| crystal | symmetry | system | theory | remark | IP [eV] | expt. |
|---|---|---|---|---|---|---|
| TiO₂-B | - | (100)-oriented surface, 17.5 Å slab | SCAN | - | 7.84 | TiO2 (phase not stated): ionisation energy = 7.3 eV |
| orthorhombic SnS | Pnma | (110)-oriented surface, 5.6 Å slab | DFT (LDA) | - | 5.39 | SnS (Pnma): ionisation energy = 4.71 eV (single crystal, 300 K, XPS) |
| Sn2S3Se | Cm | sheet, 1 layer | rev-vdW-DF2 | doubtful | 6.41 | - |
| rhombohedral Mg₄SSe₃ | R3m | (11-20)-oriented surface, 10.3 Å slab | SCAN | - | 6.45 | - |